Computed values

1. Mo(111) with subsurface interstitial H, 1.9 H atoms/nm², most stable site up to 2.15 Å deep: rev-vdW-DF2 largest displacement of a host atom 0.17 Å, strain energy of the host lattice 0.19 eV
2. N adsorbed on Al/Rh-terminated RhAl(110), the most weakly bound atom of an adsorbed layer of 5.3 N atoms/nm² (4 per cell), with the others left on the surface, most stable site: rev-vdW-DF2 (remark: metastable, as a structure with two adatoms bonded lies lower) largest displacement of a host atom (in the cell, from all its N atoms together) 0.58 Å, strain energy of the host lattice (in the cell, from all its N atoms together) 1.44 eV